DFT results

formula & space group & case & theory & remark & result \\
\hline
clean (10-10)-oriented GaN surface & - & O atom (in C4H10AlO; bonded to C and Al, and to Ga of the surface) of reacted AlMe2(OiPr) (split into C4H10AlO (on Ga and N) and CH3 (on Ga)), adsorbed at an areal density of 1.01/nm² & r²SCAN ΔSCF on r²SCAN+rVV10 geometries & not checked against measurements; other products may be lower & core-level O 1s binding-energy shift (relative to O bonded to C and Al in gaseous AlMe2(OiPr)) 0.19 eV; initial-state part of the O 1s shift (relative to O bonded to C and Al in gaseous AlMe2(OiPr)) 1.95 eV; final-state (screening) part of the O 1s shift (relative to O bonded to C and Al in gaseous AlMe2(OiPr)) -1.76 eV \\
monolayer NbOCl2 in the NbOI2 structure & - & biaxial strain of -1%, optimized from a polar starting geometry & GGA-PBEsol & not checked against measurements & valence band maximum relative to the vacuum above -5.923 eV; conduction band minimum relative to the vacuum above -5.233 eV \\
Si(110), with one H on each top Si atom, then modified (added H: 9.6 per nm²) & - & recoil ejection of SiH3 from the surface, kick along the outward normal to the group SiH3 as a whole, which has 1 Si-Si bond to the surface and whose Si lies 2.44 Å below the highest atom, 1.25 nm² cell at 0 K & r²SCAN molecular dynamics & not checked against measurements & outward kinetic energy left to the SiH3 once it has escaped (estimated after a recoil of 8.292 eV) 1.67 eV; outward kinetic energy left to the SiH3 once it has escaped (estimated after a recoil of 9.252 eV) 4.00 eV; outward kinetic energy left to the SiH3 once it has escaped (estimated after a recoil of 11.52 eV) 7.07 eV \\
amorphous In-Ga-Zn oxide (In:Ga:Zn = 1:1:2) & - & O atom (bonded to 2 In and 2 Zn; 2.52 Å from the defect) at interstitial H (charge -1; as H on metal; nearest metals Zn at 1.8 Å, Zn at 1.8 Å, Zn at 2.5 Å, Zn at 2.7 Å and In at 3.0 Å) & LAK on r²SCAN geometries & such values missed their lab check; a learned potential made the glass; usually not the lowest form at this charge & quadrupole coupling C_Q of ¹⁷O 1.52 MHz \\
pristine Ag(111) & - & ordered monolayer of the alkyne C10H18 (R-C≡CH → RCC* + ½ H2, R = octyl), Γ = 5.56 molecules nm⁻², 2/cell & r²SCAN+rVV10 on rev-vdW-DF2 geometries & this kind of calculation missed its lab check; such changes were mostly too negative & change in work function on coating -1.76 eV \\
dissociation of adsorbed Ti(CH3)Cl3 into adsorbed TiCl3 and CH3 on Si-terminated C49 TiSi2(021) (lattice parameters a < c < b) & - & - & harmonic transition-state theory on optB88-vdW//rev-vdW-DF2 & the same calculation in rev-vdW-DF2 missed its lab check on barriers; an adsorbed state has a lower form, perhaps behind a barrier; DFT didn't follow the whole path & log10 of the forward rate constant in s⁻¹ (200 °C) 6.3; log10 of the forward rate constant in s⁻¹ (300 °C) 7.2; log10 of the forward rate constant in s⁻¹ (400 °C) 7.9 \\
Co(CO)2* → Co(CO)* + CO* step on a mixed Al/Co-terminated CoAl(110) slab carrying 5.5 co-adsorbed AlCl per nm² & - & surface cell area 0.91 nm² & harmonic transition-state theory on RPBE//rev-vdW-DF2 & no saddle, as the path falls straight to the products & log10 of the backward rate constant in s⁻¹ (300 °C, per site at unit coverages) 8.1 \\
3C-silicon carbide & - & Sc_Si center, 3C polytype, charge 0, spin 1/2, about C3v symmetry, nucleus: C with 3 Si at 1.87 Å and 1 Sc at 2.17 Å, with the most spin & HSE & - & isotropic ¹³C hyperfine coupling a 58.5 MHz; axial ¹³C hyperfine coupling b (A∥ = a + 2b) 54.9 MHz; net spin on the atom (in its Voronoi cell) 0.575 electrons; net s spin on the atom (in its PAW sphere) 0.019 electrons; net p spin on the atom (in its PAW sphere) 0.310 electrons \\
Co(iPr-amd)2 adsorbed on Si-terminated CoSi2(111) precovered with 4.0 I per nm² & - & 1.49 nm² cell, iPr-amd: N,N'-diisopropylacetamidinate & r²SCAN+rVV10//rev-vdW-DF2 & the same calculation in rev-vdW-DF2 missed its lab check on clean surfaces; the clean surface was searched harder than the layer; may be bound too weakly, as this method favours another spin; it binds differently on the clean surface & change in adsorption energy from the clean surface (positive if weaker) 1.54 eV \\
cubic rhodium aluminide & Pm-3m & Br_i center, 1 bar Br2 atmosphere, in the absence of compound formation & PBEsol on rescaled r²SCAN geometries & not checked against measurements; the small cell strains the interstitial, raising its energy & log10 of the solubility in Br atoms per host atom (100 °C) -122.9; log10 of the solubility in Br atoms per host atom (400 °C) -70.0; log10 of the solubility in Br atoms per host atom (800 °C) -45.5 \\
C_O-H complex near the a-Al2O3/a-InGaZnO4 interface & - & in the amorphous InGaZnO4, 2.8 Å away from interface 1 & r²SCAN & one site in one model; a metastable level in HSE06; the glass itself may hold the carrier; includes a wider rearrangement of the stack; an unsure charge correction; its depth differs with its charge; the same calculation in HSE06 missed its lab check & transition level above valence band of amorphous InGaZnO4 (+4/+3) 0.98 eV \\
amorphous multicomponent oxide with In, Ga and Zn cations in a mole ratio of 1:3:2 & - & Ga atom (bonded to 4 O; 3.22 Å from the defect) at an O vacancy holding two H (charge 0; as two H on metals; the missing O was bonded to 1 Ga and 3 Zn; nearest metals Zn at 1.7 Å, Zn at 2.0 Å, Ga at 2.3 Å, Zn at 2.9 Å and Ga at 3.2 Å) & r²SCAN & not checked against measurements; a learned potential made the glass; with the core hole its sign may differ & initial-state Ga 1s binding-energy shift (relative to its element's mean in the defect-free film) 0.21 eV; initial-state Ga 1s binding-energy shift (relative to the same atom without the defect) 0.09 eV \\
amorphous Al2O3 between TaN(001) electrodes with 4.8 more O per nm² & - & Al atom (bonded to 1 F at 1.71 Å and 3 O at 1.75 to 1.79 Å; bonded to the added F; 3.5 Å into the amorphous Al2O3 from the electrode's outer plane) at interstitial F (2.0 Å into the amorphous Al2O3 from the electrode's outer plane) in a stack & r²SCAN ΔSCF & atoms' shifts narrowly missed their lab check; one small model of the interface; the stack has a lower, rebuilt form; the shift's zero is unsure by a few tenths of an eV; the frozen core made Al's shifts 12% off in test molecules & core-level Al 2p binding-energy shift (relative to the mean line 3 to 5.5 Å from the metal in the amorphous Al2O3 without the defect) 0.61 eV \\
cubic iridium & Fm-3m & Sb_Ir center & optB86b-vdW on r²SCAN geometries & not checked against measurements & solution energy (against bulk Sb) 1.22 eV \\
pseudomorphic Ag on clean cubic TaN(100) & - & - & r²SCAN+rVV10 & this method missed its lab check on wetting; depends on the slab's thickness, as the crystal is unstable; includes a change of the substrate itself; a soft, vacancy-free slab, unlike the real crystal & energy per atom to add monolayer 1 from the unstrained bulk metal (negative if it wets) 0.47 eV; change in surface energy from the first monolayer, against the bulk metal 0.78 J/m² \\
zinc-blende ZnS & F-43m & interstitial W & HSE & a lower state may be missing; spin-orbit coupling matters here, and is left out; less sure for a partly filled d or f shell; the host's gap may be too narrow; this method missed its lab check & transition level above valence band (+3/+2) 1.06 eV; transition level below conduction band (+3/+2) 2.32 eV; transition level above valence band (+2/+1) 1.89 eV; transition level below conduction band (+2/+1) 1.48 eV; transition level above valence band (+1/0) 2.74 eV; transition level below conduction band (+1/0) 0.64 eV \\
fluorinated wurtzite ZnO(10-10), with 11.9 F per nm² & - & band of the symmetric Zn-F stretch of F bonded to two Zn (4 modes per cell), cell area 1.3 nm² & GGA-PBEsol & such values missed their lab check in r2SCAN+rVV10 & harmonic wavenumber (intensity-weighted mean) 428 cm-1 \\
hexagonal molybdenum phosphide & P-6m2 & Cr_i center & PBEsol on r²SCAN geometries & not checked against measurements & solution energy (against bulk Cr) 4.78 eV \\
HCOOH(ads) → HCOO(ads) + H(ads) on Mo(321) at an I precoverage of 5.4 nm⁻² & - & surface cell area 1.11 nm² & RPBE//rev-vdW-DF2 & the layer rearranges into a higher form than its reference, and a lower one may exist & reverse activation barrier from the separately adsorbed products 1.41 eV \\
H-terminated Ge(001)-(2×1) except at the reaction site & - & reaction GeH3C4H9(g) → GeH2C4H9* + H* (dissociative adsorption) at the two atoms of one dimer (bare Ge and bare Ge), 2.56 nm² surface cell & transition-state theory on HSE06-D3(BJ)//r²SCAN+rVV10 & r2SCAN+rVV10 missed its lab check on barriers & log10 of the rate constant of crossing the barrier in s⁻¹ (from the adsorbed state, 300 °C) 8.0; log10 of the rate constant of crossing the barrier in s⁻¹ (from the adsorbed state, 400 °C) 8.6; log10 of the rate constant of crossing the barrier in s⁻¹ (from the adsorbed state, 500 °C) 9.1 \\
aluminum arsenide & - & Zn_i center, most stable configuration on the diffusion path & HSE & not checked against measurements & relaxation volume (charge +2, Fermi level at the valence band top) 12.9 Å³; relaxation volume (charge +2, Fermi level at the conduction band bottom) 6.1 Å³ \\
F-doped silicon oxide (SiOF) with 7 at.% F (amorphous Si36F8O68 model) & - & reaction Si-O + H2S → Si-SH + H-O of one molecule with one Si-O bond, at one typical 1.61 Å bond of the attacked SiO4 unit, leaving O shared by 2 Si with a bond angle of 168°, product-state values & r²SCAN+rVV10 & the glass is a bond-switching model & distance from the attacked Si to the leaving O 2.89 Å; distance from the attacked Si to the molecule's S 2.11 Å; distance from the molecule's S to the transferred H 3.51 Å; distance from the leaving O to the transferred H 0.97 Å \\
loss of one H atom from adsorbed CHNH to the surface, forming CNH* and H*, on Al-terminated Ni2Al3(10-11) & - & - & rev-vdW-DF2 & - & C-H distance in the transition state (breaking bond) 2.00 Å; magnitude of the transition state's imaginary frequency (rigid slab) 696 cm-1; net Bader charge on the adsorbate in the transition state -2.75 e; zero-point correction to the forward barrier -0.18 eV \\
an O vacancy near the interface of monoclinic HfO2(001) on amorphous SiO2 & - & 2.6 Å into the monoclinic HfO2 from interface 2, total charge +1, reaction: H in the O vacancy → the vacancy + H on a nearby anion & r²SCAN + transition-state theory with a kT/h prefactor & one path at one site in one model; not checked against measurements & log10 of the zero-point-corrected forward rate per second (at 125 °C) -31.3; log10 of the zero-point-corrected forward rate per second (at 400 °C) -13.0; log10 of the zero-point-corrected reverse rate per second (at 125 °C) 9.7; log10 of the zero-point-corrected reverse rate per second (at 400 °C) 11.2 \\